Calculations on Zr₂Ag₂GeSiAs₂ (P-4m2) with DFT (r2SCAN) yield a Ge 4p orbital occupancy per atom of 2.8, a barycentre of the filled part of the Ge 4p band referenced to the Fermi energy of -3.61 eV, a Si 3p orbital occupancy per atom of 2.7, a barycentre of the filled part of the Si 3p band referenced to the Fermi energy of -3.50 eV, an As 4s orbital occupancy per atom of 1.6 and a barycentre of the filled part of the As 4s band referenced to the Fermi energy of -11.75 eV.